SnSi3CGe3 [Pmm2] by GFN1-xTB (tight binding) (remark: without LO-TO splitting) => top zone-centre optical mode 538 cm-1